Calculations on the (10-10) surface of YScSe2 [P-3m1] (9.9 Å film) with r2SCAN yield a mean nearest-neighbor separation of 2.750 angstrom, a film thickness measured between the outermost atomic centers of 8.903 angstrom and a separation of the closest pair of atoms of 2.681 angstrom.

Calculations on monoclinic Rh$_{5}$NiIn$_{6}$(001) [P2/m, No. 10] (thickness t = 6.8 Å) with vdW-DF3-opt1 (remark: doubtful: it includes the strain energy of another functional's geometry) yield a surface formation energy of 1.29 J m⁻².

With r2SCAN, we obtain for Y on the Ca site ($\mathrm{Y_{Ca}}$) in orthorhombic CaSc$_{2}$O$_{4}$ [Cmcm, No. 63] (1 in every 6 substituted) a substitutional energy of -0.34 eV.

With MACE-MPA-0 (machine-learned potential), we obtain for tetragonal Zr$_{4}$MnRh$_{3}$(110) [P4/mmm, No. 123] (thickness t = 6.8 Å) a surface formation energy of 1.56 J m⁻².

With optB88-vdW, we obtain for a neutral Sr vacancy defect ($\mathrm{Vac_{Sr}}$) in tetragonal SrAgCuGe$_{2}$ [I$\bar{4}$m2, No. 119] (25-atom simulation cell, with respect to the elemental phases) (remark: doubtful: it includes the strain energy of another functional's geometry) a defect formation energy of 3.59 eV.

With MS0, we obtain for Zr on the Nb site ($\mathrm{Zr_{Nb}}$) in cubic ordered Ta$_{0.5}$Nb$_{0.5}$W [F$\bar{4}$3m, No. 216] (1 in every 8 substituted) a N(E) within ~0.4 eV of E$_{F}$ of 0.732 states/eV per atom.

With LDA, we obtain for triclinic Cu$_{2}$C$_{3}$S$_{3}$ [P$\bar{1}$, No. 2] a N(E) within ~0.4 eV of E$_{F}$ of 0.240 states/eV per atom.

Calculations on monoclinic SrPb$_{2}$Br$_{6}$ [C2/m, No. 12] with HSE06 yield an effective mass of electrons of 0.47 m_e.